First-principles data

- W<sub>5</sub>Au<sub>3</sub> (Im-3m): PET-OMat-S (machine-learned potential) highest zone-centre vibration of the computed cell 179.9 cm⁻¹
- rock-salt AgCl (Fm-3m): PBE highest zone-centre vibration of the computed cell 166.4 cm⁻¹
- Sn<sub>3</sub>PbS<sub>4</sub> (Pm-3m): LDA highest zone-centre vibration of the computed cell 148.0 cm⁻¹
- Hf<sub>6</sub>ZrSnO<sub>16</sub> (Amm2): MACE-MPA-0 (machine-learned potential) highest zone-centre vibration of the computed cell 715.1 cm⁻¹